First-principles data

| Crystal | Symmetry | System | Functional | Result |
|---|---|---|---|---|
| Ni2CuSn | Amm2 | Ga substituting for Sn (site 1 of 2), 1 in 8 | DFT (PBE) | density of states within about 0.4 eV of the Fermi level 0.598 states/eV per atom |
| PdPtSi | Pm | - | DFT (PBE) | density of states within about 0.4 eV of the Fermi level 0.194 states/eV per atom |
| NbRh | P4/mmm | - | DFT (r2SCAN) | density of states within about 0.4 eV of the Fermi level 0.844 states/eV per atom |
| NbPS | Immm | neutral sulfur-on-phosphorus antisite defect (S_P), 30-atom cell | DFT (r2SCAN) | density of states within about 0.4 eV of the Fermi level 0.465 states/eV per atom |
| ordered Hf₂.₅Ti₀.₅CrN₄ | I4/mmm | - | DFT (PBEsol) | density of states within about 0.4 eV of the Fermi level 0.371 states/eV per atom; spin polarisation near the Fermi level 8.98 %; largest spin moment on one atom 2.500 μB; energy of mixing from Ti3CrN4 and Hf3CrN4 in the P4/mmm structure 9.738 meV/atom |
| Pd₂Si | P31m | neutral missing silicon atom (v_Si) (site 1 of 2), 27-atom cell | DFT (PBE) | density of states within about 0.4 eV of the Fermi level 0.325 states/eV per atom |
| NiSi₄Ti | R-3m | neutral silicon-on-titanium antisite defect (Si_Ti), 24-atom cell | WC | density of states within about 0.4 eV of the Fermi level 0.357 states/eV per atom |
| CaRh₂ | Fd-3m | neutral missing rhodium atom (v_Rh), 24-atom cell | DFT (PBE) | density of states within about 0.4 eV of the Fermi level 0.965 states/eV per atom |